| compound | system | theory | remark | result |
|---|---|---|---|---|
| wurtzite Zn₀.₆₇Mg₀.₃₃O(0001) sandwiched between short-circuited Mo-terminated MoN(0001) electrodes | 8 cation planes thick, ordered alloy with zigzag chains of the rarer cation, NiAs-type MoN strained to fit the film, single domain, at the interface that the polarization points away from | r2SCAN+rVV10 | not checked against measurements; an interface reacted | 2D density of O(film)···Mo(electrode) close contacts 25.7 per nm²; closest O(film)···Mo(electrode) contact 2.07 Å; mean contact distance between the film's oxygen and the electrode's molybdenum atoms 2.14 Å; 2D density of Zn(film)···Mo(electrode) close contacts 18.4 per nm²; closest Zn(film)···Mo(electrode) contact 2.77 Å; mean contact distance between the film's zinc and the electrode's molybdenum atoms 2.98 Å |
| ferroelectric Pca2_1 Hf₀.₅Zr₀.₅O₂(001) film sandwiched between Mo(110) electrodes under short-circuit conditions | 8 cation planes thick, ordered alloy, bcc Mo strained to fit the film, abrupt single-domain model, polarization counted from cubic fluorite, with Zr in place of all the outermost cations at its top interface, polarized toward the top interface, at the interface that the polarization points away from | r2SCAN+rVV10 | not checked against measurements | 2D density of O(film)···Mo(electrode) close contacts 18.9 per nm²; closest O(film)···Mo(electrode) contact 2.06 Å; mean contact distance between the film's oxygen and the electrode's molybdenum atoms 2.18 Å; 2D density of Hf(film)···Mo(electrode) close contacts 12.6 per nm²; closest Hf(film)···Mo(electrode) contact 2.95 Å; mean contact distance between the film's hafnium and the electrode's molybdenum atoms 3.43 Å |